[PBEsol] (101)-oriented alpha-cristobalite SiO₂ with 4.9 Q3 Si-OH surface sites per nm², band of the antisymmetric C-H stretch of CH3 bonded to C (mixed with the C-H stretch of CH2 bonded to C and N; 13 modes per cell) at the reacting site after the step O-H* + Hf(NEt2)4 → O-Hf(NEt2)3* + HNEt2, slab model with a cell area of 1.6 nm² (remark: not checked against measurements; the product may have lower forms): infrared band strength per cell for out-of-plane polarisation = 51 km/mol
[r²SCAN+rVV10] clean Si(001)-(2×1) surface, band of the Si-Si stretch of SiH2 bonded to C and Si (mixed with the motion of the slab's own bonds; one mode per cell) at the reacting site after the step SiH3CH3(g) → SiH2CH3* + H* (at the two atoms of one dimer (bare Si and bare Si)), slab model with a cell area of 2.4 nm² (remark: not checked against measurements; the product may have lower forms): infrared band strength per cell for out-of-plane polarisation = 0.5 km/mol
[r²SCAN+rVV10] (0001) face of beta-Si₃N₄ carrying 6.0 NH₂ sites and 6.0 NH sites per nm², band of the Si-N stretch of NH bonded to Hf and Si (one mode per cell) at the reacting site after the step N-H* + Hf(NMe2)4 → N-Hf(NMe2)3* + HNMe2, slab model with a cell area of 1.5 nm² (remark: not checked against measurements; the product may have lower forms): infrared band strength per cell for out-of-plane polarisation = 100 km/mol
[r²SCAN+rVV10] hydroxylated (1̄11)-oriented monoclinic HfO₂ surface with 2.3 × 10¹⁴ terminal and 2.3 × 10¹⁴ bridging OH per cm², band of the skeletal bend at CH bonded to two C and Ru (mixed with the antisymmetric Ru-C stretch of CH bonded to two C and Ru; 2 modes per cell) at the reacting site after the step O-H* + RuCp2 → O-Ru(C5H5)* + CpH, slab model with a cell area of 1.3 nm² (remark: not checked against measurements; the product may have lower forms): infrared band strength per cell for out-of-plane polarisation = 16 km/mol